NbBr5 (P-1) (structure from r2SCAN with the rVV10 vdW correction) was studied in mBJ, where its theoretical minimum direct band gap equals 1.97 eV.